Task: estimate the r2SCAN+rVV10//rev-vdW-DF2 result for adsorbed CH₃C(CH₂)CH₃ on Hf/N-terminated HfN(100) (remark: the same calculation in rev-vdW-DF2 missed its lab check).
Answer: energy of adsorption (negative = exothermic) -1.37 eV and formation energy relative to CH₄(g) and H₂(g) 2.33 eV

Task: estimate the HSE06 ΔSCF result for an added Al atom (bonded to 4 N at 1.77 to 2.05 Å; 1.4 Å into the amorphous Si3N4 from the interface) at a Si dangling bond (backed by three N) with Al in place of the Si (charge +2; 1.4 Å into the amorphous Si3N4 from the interface) in a stack of SiO2 on Si3N4 (remark: atoms' shifts narrowly missed their lab check; one small model of the interface; atoms move off their sites).
Answer: Al 2p core-level binding energy referenced to the a-Si₃N₄ VBM (calibrated against one experimental line) 75.07 eV

Task: estimate the PBEsol result for an ordered alloy formed by replacing 1 out of every 8 Ga atoms with Cd in GaAs (gallium monoarsenide) (F4̄3m) (neutral Ga₇CdAs₈ supercell, space group F4̄3m, (111)[112̄] shear, all other stress components relaxed).
Answer: τ_true at shear strain γ = 21% 3.84 GPa, τ_true at shear strain γ = 24.5% 4.16 GPa, τ_true at shear strain γ = 28% 4.38 GPa, τ_true at shear strain γ = 31.5% 4.45 GPa and τ_true at shear strain γ = 35% 4.32 GPa

Task: estimate the r2SCAN ΔSCF result for zirconium substituting for lanthanum paired with the hydrogen interstitial (Zr_La–Hᵢ) in hexagonal lanthanum sesquioxide (P3̄m1) (charge -2, atom: O with 1 Zr at 2.13 Å and 4 La at 2.73 to 2.75 Å, 2.1 Å from the defect) (remark: such values missed their lab check).
Answer: O 1s core-level shift relative to the same site in the perfect crystal 0.30 eV, O 1s XPS chemical shift vs. the mean of all oxygen sites in the defect-free crystal 0.04 eV, initial-state term of ΔEB(O 1s) (defective minus perfect crystal, same site) 0.25 eV and core-hole screening component of the oxygen 1s XPS chemical shift vs. the same crystallographic site in the defect-free crystal 0.05 eV

Q: What does r2SCAN+rVV10 give for Y-doped ferroelectric HfO₂ (Pca21, 12.5% cation substitution, 3.12% of O sites vacant for charge compensation) with dopants filling adjacent (001) cation planes one after another (crossing pathway (O through the cation planes, via Pbcm), uniform ferroelectric switching in a Hf₂₈Y₄O₆₂ supercell at zero stress) (remark: this method missed its lab check; a more distorted form of the stress-free polar phase is lower; includes an atom's hop to another site; real films switch at far lower fields)?
A: The intrinsic switching field from the maximum slope of the energy path, forward is 20.8 MV/cm and the intrinsic coercive field from the maximum slope of the switching path, backward is 22.1 MV/cm.

Task: estimate the ωB97X-D3(BJ) result for the transition state of the gas-phase ligand exchange Ni(CH2CHCH2)Cp + SiH2I2 → NiCpI + SiH2ICH2CHCH2 (reaction step 1 of 2 on the singlet potential energy surface).
Answer: Ni-C internuclear distance for the bond broken in going from reactants to products 1.94 Å, MBO(Ni–C) for the bond broken during the reaction 1.01, Si-I internuclear distance for the bond broken in going from reactants to products 2.51 Å, MBO(Si–I) for the bond broken during the reaction 0.88, Ni–I distance (bond formed in the reaction) 2.48 Å and Mayer bond order (MBO) of the Ni–I bond created during the reaction 0.62

Q: What does r2SCAN+rVV10//rev-vdW-DF2 give for the reaction SiHCl₃* → SiHCl₂* + Cl* on Ni/Si-terminated NiSi(111) precovered with 1.9 (EtCp) per nm² (periodic surface cell of 1.54 square nanometres) (remark: not checked against measurements)?
A: The ΔEr (each adsorbed species calculated separately) is -1.64 eV.

Q: What does PBEsol ΔSCF on r2SCAN+rVV10 geometries give for a C atom (in CH3In; bonded to 3 H and In) of reacted InMe3 (split into CH3In (on Pd) and 2 × CH3 (on Pd)) on Pd(111) (clean surface) (adsorbate coverage of 0.95 per nm²) (remark: not checked against measurements; other products may be lower; a charge-transfer final state, so the main line may lie higher)?
A: The ΔBE(C 1s) vs. C bonded to 3 H and In in InMe3(g) (adsorbate-free surface work function added) is -0.44 eV.